Computed values

compound & space group & system & theory & isotropic ¹⁴N hyperfine coupling a [MHz] & axial ¹⁴N hyperfine coupling b (A∥ = a + 2b) [MHz] & quadrupole coupling eQVzz/h of ¹⁴N [MHz] & net spin on the atom (in its Voronoi cell) [electrons] \\
\hline
wurtzite gallium(III) nitride & #186 & substitutional silver impurity at the gallium site, charge 0, spin 1, about Cs symmetry, nucleus: N with 3 Ga at 1.93 to 1.95 Å and 1 Ag at 2.18 Å, with the most spin, mean of 2 alike & PBEsol on HSE06 geometries & 10.3 & 8.36 & 1.76 & 0.373 \\
wurtzite aluminum nitride & - & substitutional gallium impurity at the aluminum site next to an aluminum monovacancy, charge 0, spin 3/2, about Cs symmetry, nucleus: N with 2 Al at 1.86 Å and 1 Ga at 1.92 Å, 3.44 Å from the atom with the most spin & PBEsol on HSE06 geometries & 8.46 & 9.25 & 3.50 & 0.624 \\
h-boron nitride & - & substitutional oxygen impurity at the nitrogen site next to a substitutional oxygen impurity at the nitrogen site, at the measured lattice, charge +1, spin 1/2, about Cs symmetry, nucleus: N with 3 B at 1.43 to 1.48 Å, 2.9 Å from the atom with the most spin & DD-PBE0 on HSE06 geometries & 1.22 & 0.23 & -0.50 & 0.003 \\